Computed values

With DFT-PBE, we obtain for Nb2O5 [P2/m] (remark: doubtful: it includes the strain energy of another functional's geometry) a relative energy vs. the I4/mmm polymorph of -81.05 meV atom⁻¹.